Computed values

MgO (magnesium oxide), substitutional Zr on the Mg site, net charge: +1, unpaired electrons: 1, free-carrier scattering omitted by r2SCAN + T-matrix and Boltzmann transport (remark: this method missed its lab check on dopants that give free carriers; the defect's scattering is probably a little low; leaves out scattering by the defect's spin or reorientation) => number density of defects degrading the 300 K lattice thermal conductivity by 10% 2.2e+19 cm^-3, number density of defects degrading the 300 K lattice thermal conductivity by 50% 3.5e+20 cm^-3
diamond cubic Si [Fd-3m], Se on Si's site, neutral by HSE06 (partly with r2SCAN force constants) + T-matrix and Boltzmann transport (remark: the same calculation in r2SCAN missed its lab check; rough, as its electronic state depends on the k-points; the force constants are rough) => number density of defects degrading the 300 K lattice thermal conductivity by 10% 2.9e+18 cm^-3, number density of defects degrading the 300 K lattice thermal conductivity by 50% 5.5e+19 cm^-3
GaAs (gallium arsenide), Cr interstitial, q = +1, 2S = 5, no scattering by free electrons or holes by HSE06 (partly with r2SCAN force constants) + T-matrix and Boltzmann transport (remark: the same calculation in r2SCAN missed its lab check on dopants that give free carriers; the defect's scattering is probably a little low; leaves out scattering by the defect's spin or reorientation) => number density of defects degrading the 300 K lattice thermal conductivity by 10% 1.3e+19 cm^-3, number density of defects degrading the 300 K lattice thermal conductivity by 50% 2e+20 cm^-3
ZnInGaO<sub>4</sub> (indium gallium zinc oxide) [No. 160], substitutional Gd on the Ga site, charge-neutral defect, ordered configuration, averaged over crystal directions by PBEsol (partly with r2SCAN force constants) + T-matrix and Boltzmann transport (remark: the same calculation in r2SCAN missed its lab check; the real, disordered material conducts heat much less well) => number density of defects degrading the 300 K lattice thermal conductivity by 10% 3.6e+19 cm^-3, number density of defects degrading the 300 K lattice thermal conductivity by 50% 9.6e+20 cm^-3
ZnO (zinc oxide), substitutional Sr on the Zn site, neutral charge state, isotropic average by HSE06 (partly with r2SCAN force constants) + T-matrix and Boltzmann transport (remark: the same calculation in r2SCAN missed its lab check) => number density of defects degrading the 300 K lattice thermal conductivity by 10% 9.3e+18 cm^-3, number density of defects degrading the 300 K lattice thermal conductivity by 50% 2.2e+20 cm^-3
3C-SiC [F-43m], Fe on C's site, charge +3, 3 unpaired electrons, Fe relaxed off the site, like an interstitial beside a vacancy, no free-carrier scattering by HSE06 (partly with r2SCAN force constants) + T-matrix and Boltzmann transport (remark: the same calculation in r2SCAN missed its lab check on dopants that give free carriers; the defect's scattering is probably a little low; leaves out scattering by the defect's spin or reorientation; may not be converged in the phonon mesh; from a small supercell, whose images affect the defect strongly) => number density of defects degrading the 300 K lattice thermal conductivity by 10% 1.8e+18 cm^-3, number density of defects degrading the 300 K lattice thermal conductivity by 50% 3.1e+19 cm^-3